Computed values

We ran ωB97M-V//r²SCAN+rVV10 on the reaction Zn* + 2 F* + 2 PMe3(g) → ZnF2(PMe3)2(g) at the added Zn atom (originally bonded to 5 F) on ZnF2 (110) with one ZnF2 unit added (simulation cell with a 1.65 nm² cross-section parallel to the surface) (remark: not checked against measurements) and found that its total reaction energy per atom removed is 0.57 eV. We ran RPBE//r²SCAN+rVV10 on the reaction Zr* + 4 F* + 3 SiCl4(g) → Zr vacancy + ZrFCl3(g) + 3 SiFCl3(g) at a top Zr atom (originally bonded to 6 F; already out on the surface, 6.4 Å from its lattice site) on fluorinated m-ZrO2(-111) with 18.0 F/nm² (surface: rebuilt, cell area: 1.33 nm²) (remark: r2SCAN+rVV10 missed its lab check on which materials etch; the surface has many rebuilt forms, and lower ones may exist; the surface is metastable, as it has a lower form) and found that its total reaction energy per atom removed is 0.24 eV. When the etch reaction ScF3(s) + 3 Hdmae(g) → Sc(dmae)3(g) + 3 HF(g) (dmae = 2-dimethylaminoethoxide) of bulk ScF3 crystal (space group Pm-3m) is calculated with RPBE//r²SCAN+rVV10 (remark: only r2SCAN+rVV10 has a lab check's verdict), the total reaction energy per atom removed is 3.79 eV. We ran r²SCAN+rVV10 on the reaction Al* + 3 F* + 3 H2O(g) → Al vacancy + Al(OH)3(g) + 3 HF(g) at a top Al atom (originally bonded to 6 F) on (01-12) surface of α-AlF3 at its hexacoordinate site (simulation cell with a 1.92 nm² cross-section parallel to the surface) (remark: this method missed its lab check on which materials etch) and found that its total reaction energy per atom removed is 7.21 eV. We ran r²SCAN+rVV10 on the reaction Ga* + 3 F* + HI(g) → GaF2I(g) + HF(g) at the added Ga atom (originally bonded to 6 F) on GaF3 (01-12) with one GaF3 unit added (simulation cell with a 2.01 nm² cross-section parallel to the surface) (remark: this method missed its lab check on which materials etch) and found that its total reaction energy per atom removed is 2.35 eV. When the reaction Al* + 3 F* + HCl(g) → Al vacancy + AlF2Cl(g) + HF(g) at a top Al atom (originally bonded to 3 F and 3 O) on (0001) surface of fluorinated α-Al2O3, 10.2 F atoms/nm² (surface: rebuilt, cell area: 1.37 nm²) is calculated with ωB97M-V//r²SCAN+rVV10 (remark: r2SCAN+rVV10 missed its lab check on which materials etch; the surface has many rebuilt forms, and lower ones may exist), the total reaction energy per atom removed is 4.86 eV. We ran HSE06-D3(BJ)//r²SCAN+rVV10 on the etch reaction CdF2(s) + 2 HBr(g) → CdBr2(g) + 2 HF(g) of bulk CdF2 (space group Fm-3m) (remark: only r2SCAN+rVV10 has a lab check's verdict) and found that its total reaction energy per atom removed is 0.57 eV. When the reaction Zr* + 4 F* + 4 HNMe2(g) → Zr vacancy + Zr(NMe2)4(g) + 4 HF(g) at a top Zr atom (originally bonded to 6 F) on amorphous form of ZrF4 (simulation cell with a 1.39 nm² cross-section parallel to the surface) is calculated with r²SCAN+rVV10 (remark: this method missed its lab check on which materials etch; one site of one small amorphous model), the total reaction energy per atom removed is 7.89 eV. When the reaction Y* + 3 F* + 3 HCOOH(g) → Y vacancy + Y(HCOO)3(g) + 3 HF(g) at a top Y atom (originally bonded to 8 F) on YF3(010) (1.66 nm² cell) is calculated with r²SCAN+rVV10 (remark: this method missed its lab check on which materials etch), the total reaction energy per atom removed is 5.94 eV. We ran r²SCAN+rVV10 on the reaction Ni* + 2 HCl(g) + 2 CO(g) → Ni vacancy holding 2 H + NiCl2(CO)2(g) at a top Ni atom (originally bonded to 5 O) on bare NiO(100) (1.38 nm² cell) (remark: not checked against measurements) and found that its total reaction energy per atom removed is -1.35 eV. When the etch reaction PbF2(s) + CO(g) → PbF2(CO)(g) of bulk PbF2 crystal (space group Fm-3m) is calculated with ωB97M-V//r²SCAN+rVV10 (remark: only r2SCAN+rVV10 has a lab check's verdict), the total reaction energy per atom removed is 2.34 eV. We ran HSE06-D3(BJ)//r²SCAN+rVV10 on the etch reaction 1/2 La2O3(s) + 3 HCl(g) + TMEDA(g) → LaCl3(TMEDA)(g) + 1.5 H2O(g) (TMEDA = tetramethylethylenediamine) of bulk La2O3 crystal (space group P-3m1) (remark: only r2SCAN+rVV10 has a lab check's verdict) and found that its total reaction energy per atom removed is -1.62 eV. When the reaction Si* + 4 CH3COOH(g) → Si vacancy holding 4 H + Si(CH3COO)4(g) at a top Si atom (originally bonded to 4 O) on a-SiO2, 1.4 free OH per square nanometre (simulation cell with a 1.45 nm² cross-section parallel to the surface) is calculated with HSE06-D3(BJ)//r²SCAN+rVV10 (remark: r2SCAN+rVV10 missed its lab check on which materials etch; a state may be metastable; another Si also takes a fifth neighbour, which the equation doesn't show; one patch of a glass that a learned potential made; the site is in a strained three-membered ring; the surface is metastable, as it has a lower form), the total reaction energy per atom removed is -1.62 eV. We ran RPBE//r²SCAN+rVV10 on the reaction Sn* + 4 F* + NH3(g) → Sn vacancy + SnF3(NH2)(g) + HF(g) at a top Sn atom (originally bonded to 5 O and 1 F) on SnO2(110) (rutile, fluorinated, F coverage 9.3 nm⁻²) (simulation cell with a 1.29 nm² cross-section parallel to the surface) (remark: r2SCAN+rVV10 missed its lab check on which materials etch; sensitive to the slab's thickness) and found that its total reaction energy per atom removed is 2.99 eV. When the reaction Rh* + 3 Hacac(g) → Rh(acac)3(g) + 1.5 H2(g) at the added Rh atom (originally bonded to 3 Rh) on Rh(111) with an adatom (1.55 nm² cell) is calculated with r²SCAN+rVV10 (remark: not checked against measurements; r2SCAN+rVV10's magnetism here may be an artefact), the total reaction energy per atom removed is -1.01 eV. When the etch reaction NiF2(s) + 2 NH3(g) → NiF2(NH3)2(g) of bulk NiF2 crystal (space group P42/mnm) is calculated with HSE06-D3(BJ)//r²SCAN+rVV10 (remark: only r2SCAN+rVV10 has a lab check's verdict; a structure isn't fully relaxed; another spin state is close in energy), the total reaction energy per atom removed is 1.03 eV. We ran RPBE//r²SCAN+rVV10 on the reaction Fe* + 2 Cl* + TMEDA(g) → Fe vacancy + FeCl2(TMEDA)(g) (TMEDA = tetramethylethylenediamine) at a top Fe atom (originally bonded to 5 Cl) on (10-14) surface of FeCl2 (simulation cell with a 1.50 nm² cross-section parallel to the surface) (remark: not checked against measurements; includes a rearrangement of the surface; its electronic state is in doubt; the vacancy's form may be peculiar to r2SCAN+rVV10) and found that its total reaction energy per atom removed is -1.13 eV. We ran ωB97M-V//r²SCAN+rVV10 on the etch reaction LaCl3(s) + dmpe(g) → LaCl3(dmpe)(g) (dmpe = 1,2-bis(dimethylphosphino)ethane) of bulk LaCl3 crystal (space group P63/m) (remark: only r2SCAN+rVV10 has a lab check's verdict) and found that its total reaction energy per atom removed is 1.84 eV. We ran HSE06-D3(BJ)//r²SCAN+rVV10 on the reaction Hf* + 4 F* + PMe3(g) → Hf vacancy + HfF4(PMe3)(g) at a top Hf atom (originally bonded to 6 F) on amorphous form of HfOF2 (simulation cell with a 1.39 nm² cross-section parallel to the surface) (remark: not checked against measurements; one site of one small amorphous model) and found that its total reaction energy per atom removed is 1.57 eV. We ran rev-vdW-DF2//r²SCAN+rVV10 on the reaction Ga* + 3 F* + 3 Htfac(g) → Ga vacancy + Ga(tfac)3(g) + 3 HF(g) (tfac = trifluoroacetylacetonate) at a top Ga atom (originally bonded to 3 F and 2 O) on fluorinated β-Ga2O3(010) with 11.6×10¹⁴ F/cm² (simulation cell with a 1.37 nm² cross-section parallel to the surface) (remark: r2SCAN+rVV10 missed its lab check on which materials etch; the surface is metastable, as it has a lower form) and found that its total reaction energy per atom removed is 2.97 eV. We ran rev-vdW-DF2//r²SCAN+rVV10 on the etch reaction SrF2(s) + iPrOH(g) → SrF(OiPr)(g) + HF(g) of bulk SrF2 crystal (space group Fm-3m) (remark: only r2SCAN+rVV10 has a lab check's verdict) and found that its total reaction energy per atom removed is 4.88 eV. We ran HSE06-D3(BJ)//r²SCAN+rVV10 on the etch reaction MnCl2(s) + CH3OH(g) → MnCl(OCH3)(g) + HCl(g) of bulk MnCl2 crystal (space group R-3m) (remark: only r2SCAN+rVV10 has a lab check's verdict) and found that its total reaction energy per atom removed is 3.32 eV. We ran RPBE//r²SCAN+rVV10 on the reaction Hf* + 4 F* + H2(g) → Hf vacancy + HfHF3(g) + HF(g) at a top Hf atom (originally bonded to 6 F) on (-111) surface of HfF4 (simulation cell with a 1.78 nm² cross-section parallel to the surface) (remark: r2SCAN+rVV10 missed its lab check on which materials etch) and found that its total reaction energy per atom removed is 3.15 eV. When the etch reaction CuCl(s) + 2 PMe3(g) → CuCl(PMe3)2(g) of bulk CuCl crystal (space group F-43m) is calculated with rev-vdW-DF2//r²SCAN+rVV10 (remark: only r2SCAN+rVV10 has a lab check's verdict), the total reaction energy per atom removed is -0.91 eV.